According to r2SCAN+rVV10, the (001) surface of La16OsPd15Sb32 (space group I-42m) has a specific surface energy of 1.06 J m-2.
At the hybrid DFT (HSE06) level, monoclinic Ga6S7 (space group P21/m) shows a computed band gap of 0.63 eV.
According to r2SCAN+rVV10, BaAg3Te3 (space group Immm) has a V/N of 29.9 Å³ per atom.
According to an estimate of Ce³⁺'s light (r2SCAN+U ΔSCF and a learned potential's force constants), BaGa2B2O7 (space group Cmcm) has an estimated ΔE_Stokes(Ce³⁺) of 0.09 eV and an estimated spectral width of each of the two luminescence bands of trivalent cerium at 300 K of 120 meV.